Simulation summary

Formula  System  Theory  Remark  Reaction energy without zero-point or thermal corrections [eV]  Gibbs free energy of reaction at 200 °C and 1 bar partial pressure of each gas [eV]  Gibbs free energy of reaction at 300 °C and 1 bar partial pressure of each gas [eV]  Gibbs free energy of reaction at 400 °C and 1 bar partial pressure of each gas [eV]
reaction MoO2Cl2(g) + H2O(g) → Mo(s) + 3/2 O2(g) + 2 HCl(g)  -  rev-vdW-DF2  this method missed its lab check, putting depositions too far uphill  7.78  6.69  6.50  6.32
reaction Ir(acac)3(g) + Al(CH3)3(g) → IrAl(s) + 6 C2H4(g) + 6 CO(g) + 3 H2(g)  acac: acetylacetonate  r2SCAN+rVV10//rev-vdW-DF2  this method missed its lab check, putting depositions too far uphill  10.58  0.06  -1.85  -3.74
the reaction Ru(EtCp)(dmpd)(g) + 6 HCHO(g) → Ru(s) + 7 C2H2(g) + 6 CO(g) + 9 H2(g)  dmpd: 2,4-dimethylpentadienyl  optB88-vdW//rev-vdW-DF2  this method missed its lab check, putting depositions too far uphill  19.13  6.53  4.39  2.21
the reaction 3 Ir(CH2CHCH2)(CO)3(g) + SiHCl3(g) + 5/2 H2(g) → Ir3Si(s) + 3 CH3CHCH2(g) + 9 CO(g) + 3 HCl(g)  -  r2SCAN+rVV10//rev-vdW-DF2  this method missed its lab check, putting depositions too far uphill  5.23  -1.00  -2.24  -3.45
reaction MoI4(g) + Si3H8(g) → MoSi2(s) + SiI4(g) + 4 H2(g)  -  r2SCAN+rVV10//rev-vdW-DF2  this method missed its lab check, putting depositions too far uphill  -3.43  -4.69  -4.92  -5.16
reaction 2 Ru(dmbd)(CO)3(g) + 3 SiHCl3(g) → Ru2Si3(s) + 6 C2H2(g) + 6 CO(g) + H2(g) + 9 HCl(g)  dmbd: 2,3-dimethylbutadiene  optB88-vdW//rev-vdW-DF2  this method missed its lab check, putting depositions too far uphill  25.01  11.56  9.12  6.68
the reaction Ta((CH3)3CN)(N(CH3)2)3(g) + 2 SiH4(g) → TaSi2(s) + CH3C(CH2)CH3(g) + 2 CH3NCH2(g) + 2 HCN(g) + 15/2 H2(g)  -  optB88-vdW//rev-vdW-DF2  this method missed its lab check, putting depositions too far uphill  6.81  -0.49  -1.76  -3.05
the reaction Rh(acac)(CO)2(g) + 1/2 SiH4(g) → Rh(s) + 1/2 SiH3OC(CH3)(CHC(CH3)(O))(g) + 2 CHCOH(g) + 1/2 CO2(g)  acac: acetylacetonate  optB88-vdW//rev-vdW-DF2  this method missed its lab check, putting depositions too far uphill  4.95  3.62  3.37  3.11
reaction Co(CH2CHCH2)(CO)3(g) + Al(C2H5)3(g) → CoAl(s) + 9/2 C2H4(g) + 3 CO(g) + H2(g)  -  RPBE//rev-vdW-DF2  this method missed its lab check, putting depositions too far uphill  3.37  -1.39  -2.26  -3.12
reaction Ir(MeCp)(cod)(g) + 28 H2O(g) → Ir(s) + 14 CO2(g) + 75/2 H2(g)  cod: 1,5-cyclooctadiene  rev-vdW-DF2  this method missed its lab check, putting depositions too far uphill  12.97  -5.37  -7.81  -10.36
the reaction Ti(CH3)Cl3(g) + 6 SiHCl3(g) → TiSi2(s) + SiCl3CH3(g) + 3 SiCl4(g) + 6 HCl(g)  -  r2SCAN+rVV10//rev-vdW-DF2  this method missed its lab check, putting depositions too far uphill  3.88  2.45  2.17  1.89
the reaction Cu(P(CH3)3)Cp(g) + 3 AlH3(N(CH3)3)(g) → CuAl2(s) + AlCp(g) + 3 N(CH3)3(g) + P(CH3)3(g) + 9/2 H2(g)  -  RPBE//rev-vdW-DF2  this method missed its lab check, putting depositions too far uphill  -0.73  -4.14  -4.79  -5.45
the reaction 3 Rh(Me-amd)(CO)2(g) + 4 SiH3CH3(g) → Rh3Si4(s) + 3 HMe-amd(g) + 2 C2H4(g) + 6 CO(g) + 13/2 H2(g)  HMe-amd: N,N'-dimethylacetamidine, Me-amd: N,N'-dimethylacetamidinate  RPBE//rev-vdW-DF2  this method missed its lab check, putting depositions too far uphill  1.56  -5.05  -6.30  -7.54
reaction 2 Co(acac)2(g) + 9 Al(CH3)3(g) → Co2Al9(s) + 5/6 CH3CHCH2(g) + 21/2 C2H4(g) + 8 CO(g) + 31/2 CH4(g)  acac: acetylacetonate  rev-vdW-DF2  this method missed its lab check, putting depositions too far uphill  4.56  -10.01  -12.84  -15.60
reaction 6 Al(CH3CH(CH2)CH3)3(g) + Ru(tmm)(CO)3(g) → RuAl6(s) + 7 CH3CH(CH3)CH3(g) + 12 CH3C(CH2)CH3(g) + 3 CO(g) + H2(g)  tmm: trimethylenemethane  RPBE//rev-vdW-DF2  this method missed its lab check, putting depositions too far uphill  -2.08  -14.51  -16.90  -19.26
the reaction Co(Me-amd)2(g) → Co(s) + 2 CH3CN(g) + C2H4(g) + 2 HCN(g) + 3 H2(g)  Me-amd: N,N'-dimethylacetamidinate  RPBE//rev-vdW-DF2  this method missed its lab check, putting depositions too far uphill  3.56  -2.07  -3.03  -4.00
reaction Ti(N(CH3)2)3Cp(g) + 4 AlH3(N(CH3)3)(g) → Al3Ti(s) + AlCp(g) + 4 N(CH3)3(g) + 3 HN(CH3)2(g) + 9/2 H2(g)  -  RPBE//rev-vdW-DF2  this method missed its lab check, putting depositions too far uphill  -0.41  -5.08  -6.04  -7.00
the reaction 3 Ir(Me-amd)(CO)2(g) + 5/3 Si3H8(g) → Ir3Si5(s) + 3 CH3CHNCH3(g) + 3 HCN(g) + 6 CO(g) + 49/6 H2(g)  Me-amd: N,N'-dimethylacetamidinate  r2SCAN+rVV10//rev-vdW-DF2  this method missed its lab check, putting depositions too far uphill  3.42  -7.07  -8.96  -10.86
the reaction NbH3Cp2(g) + 2 SiHCl3(g) + 11/6 H2(g) → NbSi2(s) + CpH(g) + 5/3 CH3CCH(g) + 6 HCl(g)  -  rev-vdW-DF2  this method missed its lab check, putting depositions too far uphill  6.06  3.15  2.53  1.93
reaction WO2Cl2(g) + 5/3 Si3H8(g) → WSi2(s) + SiCl2(g) + 2 SiO(g) + 20/3 H2(g)  -  RPBE//rev-vdW-DF2  this method missed its lab check, putting depositions too far uphill  2.36  -1.73  -2.50  -3.27
the reaction 7/12 TaSi2(s) + SiH3N(CH3)2(g) → 1/4 Si3N4(s) + 17/12 SiC(s) + 7/12 TaC(s) + 9/2 H2(g)  -  r2SCAN+rVV10//rev-vdW-DF2  not checked against measurements  -1.95  -4.24  -4.56  -4.90
reaction 2 Ni(PF3)4(g) + 1/2 Si2Cl6(g) + 3/2 H2(g) → Ni2Si(s) + 8 PF3(g) + 3 HCl(g)  -  r2SCAN+rVV10//rev-vdW-DF2  this method missed its lab check, putting depositions too far uphill  5.96  0.20  -0.88  -1.95
reaction Ni(iPr-dad)2(g) + 4 SiH3Cl(g) → NiSi2(s) + iPr-dad(g) + CH3CHCH2(g) + CH2CCH2(g) + 2 SiCl2(g) + 2 HCN(g) + 8 H2(g)  iPr-dad: 1,4-diisopropyl-1,4-diazabutadiene  r2SCAN+rVV10//rev-vdW-DF2  this method missed its lab check, putting depositions too far uphill  8.96  0.97  -0.46  -1.91
reaction 5/9 Al3Sc(s) + AlH(CH3)2(g) → 2/3 Al4C3(s) + 5/9 ScH2(s) + 53/18 H2(g)  -  rev-vdW-DF2  this method missed its lab check, putting depositions too far uphill  -0.79  -1.80  -1.91  -2.03
reaction 5 Ta(CH3)3Cl2(g) + 32 SiHCl3(g) → Ta5Si3(s) + 15 SiCl3CH3(g) + 14 SiCl4(g) + 27/2 H2(g) + 5 HCl(g)  -  rev-vdW-DF2  this method missed its lab check, putting depositions too far uphill  -12.22  -15.50  -16.12  -16.76
the reaction 9/2 Mo(s) + CH3CH2OH(g) → 2 Mo2C(s) + 1/2 MoO2(s) + 3 H2(g)  -  RPBE//rev-vdW-DF2  not checked against measurements  -0.39  -1.92  -2.10  -2.29